Computed values

Ni2Si [Pnma], dissolved Cr, rich limits set by the pure elements or spontaneous vacancies, ignoring other compounds / PBEsol on r2SCAN geometries (remark: the same calculation in r2SCAN missed its lab check) / equilibrium activation energy for diffusion by the Ni vacancy mechanism, relative to its most stable site (Ni-rich limit): 3.14 eV / equilibrium E$_{a}$ for Ni-vacancy-assisted diffusion from the ground-state site, Si-rich: 1.65 eV